Calculated properties

When YHf2N3 [P-3m1] ([0001] axis strained uniaxially by -2%) is calculated with DFT (r2SCAN), the mean ε_trans is 0.496 %.
We ran hybrid DFT (HSE06) on Ag2BaSrSb2 [P-4m2] and found that its m_e* is 0.11 m₀.
When TaAlB4 [P6/mmm] is calculated with rVV10 (remark: doubtful: it includes the strain energy of another functional's geometry), the formation enthalpy is -0.29 eV atom⁻¹.
When TiNbV2N4 [P3m1] is calculated with hybrid DFT (HSE06), the formation enthalpy is -1.19 eV atom⁻¹.